Simulation summary

We ran r2SCAN meta-GGA on simmonsite (Na2LiAlF6) and found that its highest polar longitudinal frequency is 699 cm-1. We ran r²SCAN+U and HSE06 on triclinic Cu2MnO5 (P-1) and found that its highest polar longitudinal frequency is 943 cm-1. We ran r2SCAN meta-GGA on trigonal BaTiTeO6 (P-31c) and found that its highest polar longitudinal frequency is 723 cm-1. When monoclinic Sr3AsP (P2_1/c) is calculated with r²SCAN and r²SCAN+rVV10, the highest polar longitudinal frequency is 280 cm-1. When triclinic Sr(OH)Cl·4H2O (P-1) is calculated with r²SCAN and r²SCAN+rVV10, the highest polar longitudinal frequency is 3717 cm-1. When monoclinic Ni(SeO3)2 (P2_1/c) is calculated with r²SCAN+U, the highest polar longitudinal frequency is 803 cm-1. When tetragonal CsPO2N2H4 (P4_32_12) is calculated with r2SCAN meta-GGA, the highest polar longitudinal frequency is 3480 cm-1. When BaCrAsO6 (P312) is calculated with r²SCAN+U and HSE06, the highest polar longitudinal frequency is 748 cm-1. When CaLaCrTiO6 (Pc) is calculated with r²SCAN+U and HSE06, the highest polar longitudinal frequency is 766 cm-1. When orthorhombic Ga2SnO4 (Ama2) is calculated with r2SCAN meta-GGA, the highest polar longitudinal frequency is 825 cm-1. When monoclinic CrP2O7 (P2_1) is calculated with r²SCAN+U and HSE06, the highest polar longitudinal frequency is 1267 cm-1. We ran r²SCAN and r²SCAN+rVV10 on tetragonal Ag4HfSe4 (I-42m) and found that its highest polar longitudinal frequency is 251 cm-1. We ran r2SCAN meta-GGA on monoclinic SrInTaO5 (C2/c) and found that its highest polar longitudinal frequency is 774 cm-1. We ran r²SCAN and r²SCAN+rVV10 on monoclinic CuPSe4 (C2/c) and found that its highest polar longitudinal frequency is 492 cm-1. We ran r²SCAN and r²SCAN+rVV10 on trigonal Mg2Ga2SeS4 (P-3m1) and found that its highest polar longitudinal frequency is 463 cm-1. When orthorhombic KCu2TaSe4 (Ama2) is calculated with r²SCAN and r²SCAN+rVV10, the highest polar longitudinal frequency is 297 cm-1.